An In vacancy defect (Vac_In) in c-In₂O₃ (charge 0, spin 1/2, on the In site with 6 O at a mean 2.19 Å, about C2 symmetry, nucleus: In with 6 O at 2.10 to 2.31 Å, 4.47 Å from the atom with the most spin, mean of 2 alike) was studied in r²SCAN on HSE06 geometries (remark: the isotropic part lacks core polarization), where its indium-115 isotropic HFC constant equals -4.09 MHz and its anisotropic ¹¹⁵In hyperfine interaction constant b (A∥ = a + 2b) equals 0.13 MHz.
Within DD-PBE0 on HSE06 geometries, the O self-interstitial (Oᵢ) in InGaZnO₄ (No. 10) (Ga and Zn ordered in rows, charge -1, spin 1/2, about Cs symmetry, nucleus: In with 6 O at 2.12 to 2.24 Å, 5.96 Å from the atom with the most spin, mean of 2 alike) (remark: this charge is never the stable one; the state is in doubt; the isotropic part lacks core polarization) is found to have an indium-115 isotropic HFC constant of -9.28 MHz and an anisotropic ¹¹⁵In hyperfine interaction constant b (A∥ = a + 2b) of 0.91 MHz.